DFT results

1. bulk solid Al2O3 (R-3c), etch reaction 1/2 Al2O3(s) + 3 HCl(g) + 2 pyridine(g) → AlCl3(py)2(g) + 1.5 H2O(g) (py = pyridine): r2SCAN+rVV10 overall reaction energy, normalized per atom removed -1.02 eV